{"compound": "amorphous ternary oxide containing gallium and zinc in a mole ratio of 5 to 1", "system": "Ga atom (neighbours O at 1.81, 1.86, 1.90, 1.91 and 2.10 Å; nearest metal Ga at 2.90 Å), quenched sample no. 2, free of defects", "method": "LAK ΔSCF on r2SCAN geometries", "remark": "not checked against measurements; a learned potential made the glass", "gallium 2p core-level binding energy minus its mean value in the film without defects [eV]": -0.03}
{"compound": "amorphous ternary oxide containing indium and gallium in a mole ratio of 3 to 1", "system": "Ga atom (neighbours O at 1.84, 1.95, 1.96 and 1.98 Å; H at 1.76 Å; nearest metal In at 2.95 Å; 1.76 Å from the defect) at an O vacancy holding one H (charge +1; as H on metal; the missing O was bonded to 1 In and 2 Ga; nearest metals Ga at 2.1 Å, In at 2.3 Å, Ga at 2.7 Å, Ga at 3.3 Å and In at 3.5 Å)", "method": "HSE06 ΔSCF on r2SCAN geometries", "remark": "not checked against measurements; a learned potential made the glass; without the cell's charged background, about 0.2 eV higher per unit of positive charge", "gallium 2p core-level binding energy minus its mean value in the film without defects [eV]": 0.29}